{"compound": "CdSb₂Po₂Br₄", "space_group": "P3m1", "method": "HSE06+D3", "theoretical band gap [eV]": 1.0}
{"compound": "ordered Hg₀.₂₅Zn₀.₇₅Se", "space_group": "Pmm2", "method": "hybrid DFT (HSE06)", "theoretical band gap [eV]": 1.5}
{"compound": "K2ZnSn", "space_group": "Cmcm", "method": "hybrid DFT (HSE06)", "theoretical band gap [eV]": 0.6}
{"compound": "NaSn", "space_group": "Cmcm", "method": "DFT (r2SCAN)", "theoretical band gap [eV]": 0.0}
{"compound": "Ta₂Pt₃S₈", "space_group": "Pbam", "method": "hybrid DFT (HSE06)", "theoretical band gap [eV]": 1.2}
{"compound": "Ba(NO₂)I", "space_group": "Pnma", "method": "DD-r2SCANH with spin-orbit coupling", "theoretical band gap [eV]": 4.2}
{"compound": "TlAlS₂", "space_group": "Pnma", "method": "r2SCAN+rVV10", "theoretical band gap [eV]": 2.2}
{"compound": "CdI₂", "space_group": "P4₂/nmc", "observed": "CdI2 (phase not stated): band gap 3.1 eV (bulk)", "method": "hybrid DFT (HSE06)", "theoretical band gap [eV]": 3.1}
{"compound": "NaAlH₄", "space_group": "Cmc2₁", "method": "hybrid DFT (HSE06)", "theoretical band gap [eV]": 3.0}
{"compound": "LiSrAs", "space_group": "Pnma", "method": "DD-r2SCANH with spin-orbit coupling", "theoretical band gap [eV]": 2.0}
{"compound": "Si₃P₂", "space_group": "Imma", "method": "DD-r2SCANH", "theoretical band gap [eV]": 1.6}
{"compound": "Li₂AcGa", "space_group": "Fm3̄m", "method": "r2SCAN+rVV10", "theoretical band gap [eV]": 0.0}
{"compound": "YPdSn", "space_group": "Pnma", "method": "DFT (r2SCAN)", "theoretical band gap [eV]": 0.0}
{"compound": "CaZn(SCN)₄", "space_group": "P1̄", "method": "DD-r2SCANH with spin-orbit coupling", "theoretical band gap [eV]": 6.1}
{"compound": "Ca₃Zn₂As₂H₄", "space_group": "I4/mmm", "method": "DFT (r2SCAN)", "theoretical band gap [eV]": 1.0}
{"compound": "Zn₃Te", "space_group": "P4/mmm", "method": "r2SCAN+rVV10", "theoretical band gap [eV]": 0.0}
{"compound": "Ba₂MgB₂S₆", "space_group": "R3̄m", "method": "hybrid DFT (HSE06)", "theoretical band gap [eV]": 1.6}
{"compound": "NaVMoO₆", "space_group": "P1", "method": "hybrid DFT (HSE06)", "theoretical band gap [eV]": 3.3}
{"compound": "YAl₃O₆", "space_group": "C2/m", "method": "DFT (r2SCAN)", "theoretical band gap [eV]": 5.6}
{"compound": "double perovskite Ba₂CdWO₆", "space_group": "Fm3̄m", "method": "DFT (r2SCAN)", "theoretical band gap [eV]": 3.5}
{"compound": "ordered In₀.₂₅Ga₀.₇₅Se₀.₂₅S₀.₇₅", "space_group": "R3m", "method": "hybrid DFT (HSE06)", "theoretical band gap [eV]": 2.0}
{"compound": "chalcopyrite AgAlTe₂", "observed": "band gap 2.27 eV (chalcopyrite, 300 K)", "method": "DD-r2SCANH with spin-orbit coupling", "theoretical band gap [eV]": 2.2}
{"compound": "Pd₂OCl₂", "space_group": "I4₁/amd", "method": "hybrid DFT (HSE06)", "theoretical band gap [eV]": 2.5}
{"compound": "HfVAl₅Si", "space_group": "Pmm2", "method": "DFT-PBE", "theoretical band gap [eV]": 0.0}